Relaxed structures from a DFT study of one impact of a neutral 25 eV Ar atom on Si(100)-(2×1), with one OH and one H on each dimer, and every OH on the same side of the row; incident along the normal, aimed at a point 0.1 Å from the highest Si atom, on a line that passes 0.97 Å from H 2.0 Å above the top and 0.73 Å from O 1.5 Å above the top

They can include metastable forms, forms that only their symmetry keeps from distorting, and reference structures, such as a clean host or a free molecule. Many lattices were held, and may come from another functional. Learned potentials proposed many of the starting structures, and made any amorphous part.

A slab (48 H, 8 O and 144 Si atoms), relaxed in r2SCAN with the first 64 atoms held:
200
Lattice="10.8715 10.8715 0 -10.8715 10.8715 0 0 0 27.7" pbc="T T F"
H 0.806 0.806 2.006
H 1.912 1.912 2.006
H -1.914 3.522 2
H 3.524 3.524 2.006
H -0.804 4.632 2
H 4.63 4.63 2.006
H -4.63 6.241 2.006
H 0.804 6.239 2
H 6.242 6.242 2.006
H -3.524 7.348 2.006
H 7.348 7.348 2.006
H 1.914 7.35 2
H -7.35 8.957 2
H -1.912 8.959 2.006
H 3.522 8.957 2
H 8.959 8.959 2.006
H -6.239 10.068 2
H -0.806 10.066 2.006
H 4.632 10.068 2
H 10.066 10.066 2.006
H -4.632 11.675 2
H 0.806 11.677 2.006
H 6.239 11.675 2
H -3.522 12.786 2
H 1.912 12.784 2.006
H 7.35 12.786 2
H -1.914 14.393 2
H 3.524 14.395 2.006
H -0.804 15.504 2
H 4.63 15.502 2.006
H 0.804 17.111 2
H 1.914 18.222 2
Si 0 0 2.928
Si -2.718 2.718 2.928
Si 2.718 2.718 2.928
Si -5.436 5.436 2.928
Si 0 5.436 2.928
Si 5.436 5.436 2.928
Si -8.154 8.154 2.928
Si -2.718 8.154 2.928
Si 2.718 8.154 2.928
Si 8.154 8.154 2.928
Si -5.436 10.872 2.928
Si 0 10.872 2.928
Si 5.436 10.872 2.928
Si -2.718 13.589 2.928
Si 2.718 13.589 2.928
Si 0 16.307 2.928
Si -1.359 1.359 4.287
Si -4.077 4.077 4.287
Si 1.359 4.077 4.287
Si -6.795 6.795 4.287
Si -1.359 6.795 4.287
Si 4.077 6.795 4.287
Si -9.513 9.513 4.287
Si -4.077 9.513 4.287
Si 1.359 9.513 4.287
Si 6.795 9.513 4.287
Si -6.795 12.231 4.287
Si -1.359 12.231 4.287
Si 4.077 12.231 4.287
Si -4.077 14.948 4.287
Si 1.359 14.948 4.287
Si -1.359 17.666 4.287
Si -2.724 5.442 5.628
Si -0.006 8.16 5.627
Si -8.16 10.878 5.628
Si 2.711 10.878 5.628
Si -5.442 13.595 5.627
Si 5.43 13.595 5.627
Si -2.724 16.314 5.628
Si -0.006 19.031 5.627
Si -0.005 2.723 5.654
Si 2.713 5.441 5.654
Si -5.441 8.159 5.654
Si 5.431 8.159 5.654
Si -2.723 10.877 5.654
Si 8.149 10.877 5.654
Si -0.005 13.594 5.654
Si 2.713 16.312 5.654
Si -1.382 4.1 6.996
Si -4.069 6.786 7
Si 1.336 6.817 6.995
Si -6.817 9.535 6.996
Si -1.351 9.504 6.999
Si 4.054 9.535 6.996
Si -9.505 12.222 7
Si 1.367 12.222 7
Si -4.1 12.253 6.996
Si 6.772 12.253 6.996
Si -6.786 14.94 6.998
Si 4.085 14.94 6.998
Si -1.382 14.971 6.996
Si -4.069 17.658 7
Si 1.336 17.689 6.996
Si -1.351 20.376 6.999
Si -2.76 2.759 8.353
Si -5.422 5.421 8.356
Si -0.041 5.477 8.353
Si -2.703 8.14 8.356
Si -8.195 8.195 8.353
Si 2.676 8.195 8.353
Si -10.858 10.857 8.356
Si -5.477 10.913 8.353
Si 0.013 10.857 8.356
Si 5.394 10.913 8.353
Si -8.139 13.576 8.356
Si -2.76 13.631 8.353
Si 2.732 13.576 8.356
Si -5.422 16.293 8.356
Si -0.041 16.349 8.353
Si -2.703 19.012 8.356
Si 1.341 4.091 9.623
Si 4.058 6.808 9.623
Si -4.095 9.527 9.623
Si 6.777 9.527 9.623
Si -1.378 12.244 9.624
Si 9.494 12.244 9.624
Si 1.341 14.963 9.623
Si 4.058 17.679 9.623
Si -4.09 4.092 9.8
Si -1.371 6.811 9.8
Si -9.526 9.527 9.8
Si 1.346 9.527 9.8
Si -6.807 12.246 9.8
Si 4.065 12.246 9.8
Si -4.09 14.963 9.8
Si -1.371 17.682 9.8
Si -0.011 2.724 10.942
Si 2.705 5.444 10.946
Si -5.447 8.16 10.941
Si 5.424 8.16 10.941
Si -2.731 10.88 10.946
Si 8.141 10.88 10.946
Si -0.011 13.596 10.942
Si 2.705 16.315 10.946
Si -2.73 5.452 11.194
Si -0.012 8.17 11.197
Si -8.166 10.887 11.194
Si 2.705 10.887 11.194
Si -5.448 13.605 11.196
Si 5.424 13.605 11.196
Si -2.73 16.323 11.194
Si -0.012 19.041 11.197
Si 1.274 1.446 12.438
Si -1.304 4.016 12.424
Si 3.991 4.164 12.439
Si 1.414 6.734 12.431
Si -4.162 6.882 12.438
Si 6.71 6.882 12.438
Si -6.74 9.451 12.424
Si 4.131 9.451 12.424
Si -1.445 9.6 12.44
Si 9.427 9.6 12.44
Si -4.023 12.171 12.432
Si 6.849 12.171 12.432
Si 1.274 12.317 12.438
Si -1.304 14.887 12.424
Si 3.991 15.035 12.439
Si 1.414 17.606 12.431
Si -0.523 0.526 13.646
Si 2.194 3.243 13.646
Si -5.958 5.961 13.646
Si 4.913 5.961 13.646
Si -3.242 8.679 13.646
Si 7.629 8.679 13.646
Si -0.523 11.398 13.646
Si 2.194 14.115 13.646
Si 0.473 4.948 13.651
Si 3.194 7.669 13.651
Si -4.964 10.384 13.651
Si 5.907 10.384 13.651
Si -2.242 13.106 13.651
Si 8.629 13.106 13.651
Si 0.473 15.819 13.651
Si 3.194 18.54 13.651
H -5.594 5.597 15.05
H 5.278 5.597 15.05
H -0.16 0.163 15.051
H 2.556 2.879 15.051
H -2.882 8.314 15.051
H 7.99 8.314 15.051
H -0.16 11.035 15.051
H 2.556 13.75 15.051
O -0.072 5.331 15.184
O 2.663 8.063 15.185
O -5.51 10.766 15.183
O 5.361 10.766 15.183
O -2.774 13.501 15.185
O 8.098 13.501 15.185
O -0.072 16.203 15.184
O 2.663 18.935 15.185
H -2.217 3.264 15.666
H 0.485 5.947 15.686
H -7.652 8.698 15.667
H 3.22 8.698 15.667
H -4.956 11.384 15.686
H 5.916 11.384 15.686
H -2.217 14.135 15.666
H 0.485 16.819 15.686

A slab after an impact (48 H, 8 O and 144 Si atoms), relaxed in r2SCAN with the first 64 atoms held:
200
Lattice="10.8715 10.8715 0 -10.8715 10.8715 0 0 0 27.7" pbc="T T F"
H 0.806 0.806 2.006
H 1.912 1.912 2.006
H -1.914 3.522 2
H 3.524 3.524 2.006
H -0.804 4.632 2
H 4.63 4.63 2.006
H -4.63 6.241 2.006
H 0.804 6.239 2
H 6.242 6.242 2.006
H -3.524 7.348 2.006
H 7.348 7.348 2.006
H 1.914 7.35 2
H -7.35 8.957 2
H -1.912 8.959 2.006
H 3.522 8.957 2
H 8.959 8.959 2.006
H -6.239 10.068 2
H -0.806 10.066 2.006
H 4.632 10.068 2
H 10.066 10.066 2.006
H -4.632 11.675 2
H 0.806 11.677 2.006
H 6.239 11.675 2
H -3.522 12.786 2
H 1.912 12.784 2.006
H 7.35 12.786 2
H -1.914 14.393 2
H 3.524 14.395 2.006
H -0.804 15.504 2
H 4.63 15.502 2.006
H 0.804 17.111 2
H 1.914 18.222 2
Si 0 0 2.928
Si -2.718 2.718 2.928
Si 2.718 2.718 2.928
Si -5.436 5.436 2.928
Si 0 5.436 2.928
Si 5.436 5.436 2.928
Si -8.154 8.154 2.928
Si -2.718 8.154 2.928
Si 2.718 8.154 2.928
Si 8.154 8.154 2.928
Si -5.436 10.872 2.928
Si 0 10.872 2.928
Si 5.436 10.872 2.928
Si -2.718 13.589 2.928
Si 2.718 13.589 2.928
Si 0 16.307 2.928
Si -1.359 1.359 4.287
Si -4.077 4.077 4.287
Si 1.359 4.077 4.287
Si -6.795 6.795 4.287
Si -1.359 6.795 4.287
Si 4.077 6.795 4.287
Si -9.513 9.513 4.287
Si -4.077 9.513 4.287
Si 1.359 9.513 4.287
Si 6.795 9.513 4.287
Si -6.795 12.231 4.287
Si -1.359 12.231 4.287
Si 4.077 12.231 4.287
Si -4.077 14.948 4.287
Si 1.359 14.948 4.287
Si -1.359 17.666 4.287
Si -2.703 5.425 5.619
Si -5.433 8.149 5.648
Si 0.009 8.149 5.621
Si -8.158 10.87 5.63
Si -2.716 10.872 5.648
Si 2.728 10.865 5.617
Si -5.448 13.614 5.607
Si 5.439 13.585 5.623
Si -2.723 16.313 5.619
Si 2.72 16.307 5.649
Si -0.006 19.03 5.621
Si -0.001 2.712 5.659
Si 2.709 5.431 5.663
Si 5.434 8.152 5.651
Si 8.151 10.871 5.653
Si 0.001 13.588 5.653
Si -4.083 12.291 6.944
Si -1.385 4.078 7.008
Si -4.026 6.794 6.97
Si 1.321 6.796 7.007
Si -6.797 9.529 6.992
Si -1.32 9.506 6.98
Si 4.048 9.513 6.994
Si -9.505 12.203 7.006
Si 1.391 12.21 6.978
Si 6.764 12.235 6.996
Si -6.801 14.911 7.009
Si 4.099 14.937 6.987
Si -1.378 14.972 6.979
Si -4.078 17.635 6.991
Si 1.337 17.676 6.98
Si -1.353 20.358 6.995
Si -5.342 5.389 8.311
Si -2.652 8.126 8.341
Si 0.057 10.841 8.343
Si 5.397 10.881 8.347
Si -5.458 10.968 8.282
Si 2.774 13.542 8.34
Si -2.752 13.641 8.339
Si -5.431 16.27 8.35
Si -0.04 16.345 8.339
Si -2.706 18.983 8.336
Si 2.635 19.084 8.343
Si -0.049 5.445 8.374
Si 2.681 8.164 8.351
Si -8.143 13.533 8.384
Si 8.103 13.6 8.358
Si 0.008 21.705 8.355
Si -6.643 6.944 9.459
Si -3.868 9.767 9.455
Si 1.345 4.067 9.644
Si 4.054 6.776 9.626
Si 6.786 9.495 9.608
Si 9.5 12.225 9.622
Si -1.27 12.319 9.565
Si 1.34 14.912 9.562
Si -1.385 6.774 9.836
Si 1.345 9.479 9.8
Si -6.801 12.182 9.826
Si 4.063 12.198 9.804
Si -4.114 14.93 9.793
Si 6.784 14.928 9.829
Si -1.388 17.643 9.785
Si 1.327 20.387 9.831
H 3.724 16.683 10.417
O -4.726 9.149 10.704
Si 0.006 2.68 10.948
Si 5.437 8.128 10.918
Si 8.153 10.843 10.919
Si -2.575 10.999 10.901
Si 2.725 5.405 10.964
Si 0.033 13.603 10.957
Si -2.726 5.377 11.245
Si 0.011 8.104 11.216
Si 2.705 10.833 11.193
Si 5.418 13.542 11.208
Si -5.484 13.589 11.2
Si 2.503 16.031 11.18
Si -2.747 16.286 11.172
Si -0.041 18.997 11.177
Si -5.663 7.96 11.3
Si -8.194 10.841 11.253
Si 6.701 6.835 12.415
Si 4.145 9.397 12.411
Si -1.474 9.533 12.381
Si 9.432 9.569 12.424
Si -4.057 12.101 12.365
Si 6.874 12.12 12.422
Si 1.236 12.23 12.431
Si -1.352 14.822 12.409
Si 1.333 1.503 12.466
Si -1.247 3.964 12.457
Si 3.907 4.069 12.476
Si 1.435 6.662 12.472
Si 1.33 17.551 12.477
Si -4.214 6.673 12.592
Si 3.97 14.862 12.575
Si -6.955 9.353 12.682
Si -0.466 0.484 13.596
Si 4.92 5.874 13.606
Si -3.285 8.604 13.593
Si 7.639 8.626 13.615
Si -4.988 10.311 13.63
Si 5.923 10.331 13.627
Si -0.581 11.318 13.622
Si -2.302 13.029 13.624
Si 8.666 13.033 13.637
Si 0.604 4.798 13.671
Si 3.236 7.613 13.655
Si 2.114 13.983 13.72
Si 0.401 15.729 13.675
Si 4.839 16.679 13.802
Si 3.064 18.37 13.839
Si 2.313 3.087 13.945
H 0.101 5.271 15.002
H 5.321 5.558 15.012
H -2.861 8.317 14.997
H 8.007 8.266 15.018
H -0.186 10.978 15.022
H 10.718 10.976 15.01
O -2.817 13.473 15.145
H 2.429 13.629 15.137
O 2.822 8.06 15.204
O -5.282 10.734 15.212
O 5.397 10.717 15.167
O 8.118 13.344 15.188
O -0.095 16.172 15.201
H 5.123 16.262 15.208
H -5.291 11.681 15.425
O 2.4 18.474 15.371
H 3.344 8.791 15.575
H -2.282 14.136 15.611
H 0.48 16.82 15.646
H 5.989 11.306 15.664
H -2.092 2.835 15.799
H -7.936 8.054 16.043
